{"formula": "N on O's site in amorphous InGaZnO4 (cooled at 3 K/ps)", "case": "at an O site originally bonded to Ga at 1.85 Å, Zn at 2.03 Å, Zn at 2.07 Å, Zn at 2.09 Å", "xc": "HISS", "remark": "a learned potential made the glass; not checked against measurements, and a related check on crystals missed; one site in one model", "incorporation energy of ½N2 into the O vacancy (initial charge 0, final charge -1, Fermi energy at the CBM, negative if exothermic) [eV]": -1.16, "incorporation energy of ½N2 into the O vacancy (initial charge +2, final charge -1, Fermi energy at the CBM, negative if exothermic) [eV]": -1.44}